Calculations on the band of the Si-Si stretch of SiH2 bonded to Cl and Si (mixed with the motion of the slab's own bonds; one mode per cell) at the reacting site after the step SiH2Cl2(g) → SiH2Cl* + Cl* (at an adatom and the nearest rest atom (bare Si and bare Si)) on clean Si(111)-2×2 with adatoms (cell area 1.5 nm²) with r2SCAN+rVV10 (remark: not checked against measurements; this method's intensities are noisy on Si and Ge, and weak ones by twofold or more; the product may have lower forms) yield an infrared intensity (per cell, field normal to the surface) of 0.2 km/mol. Calculations on the band of the Si-O stretch of OH bonded to Si (mixed with the motion of the slab's own bonds; one mode per cell) at the reacting site after the step O-HfCl3* + N2H4 → O-HfCl2(NHNH2)* + HCl (earlier: HfCl4 binds at O-H and loses Cl as HCl) on low-cristobalite SiO2(101) (single-silanol coverage: 4.9 nm⁻²) (cell area 1.6 nm²) with rev-vdW-DF2 (remark: not checked against measurements; the product may have lower forms) yield an infrared intensity (per cell, field normal to the surface) of 51 km/mol.